{"formula": "SnGe12Si3", "sg": "Pm", "case": "In substituting for Ge (site 12 of 12), 1 in 24", "xc": "HSE06", "remark": "doubtful", "net spin magnetization integrated over the cell [Bohr magnetons]": 0.001, "maximum local spin moment [Bohr magnetons]": 0.000}
{"formula": "monoclinic Pb3SnS4", "sg": "P21/m, No. 11", "case": "(010)-oriented surface, 8.3 Å thick film", "xc": "HSEsol", "calculated energy band gap [eV]": 1.92}